{"formula": "WPt₂Co", "sg": "Cmcm, no. 63", "case": "at 4 gigapascals", "xc": "r²SCAN+rVV10", "DOS within ~0.2 eV of E_F [states/eV per atom]": 0.834, "spin polarization P close to the Fermi level [%]": -9.96, "max. atomic spin moment m_s [Bohr magnetons]": 1.763}
{"formula": "V₂NbB₄", "sg": "Immm, no. 71", "case": "cell parameters taken from Zr₂NbB₄", "xc": "DFT-PBEsol", "DOS within ~0.2 eV of E_F [states/eV per atom]": 0.540}
{"formula": "B2 VRu", "sg": "Pm-3m", "xc": "r²SCAN+rVV10", "DOS within ~0.2 eV of E_F [states/eV per atom]": 1.551, "mean Fermi velocity ⟨v_F⟩ [10⁵ m/s]": 3.205}
{"formula": "La₃Ga₄Sn₂", "sg": "C2/m, no. 12", "xc": "DFT (r2SCAN)", "DOS within ~0.2 eV of E_F [states/eV per atom]": 0.337}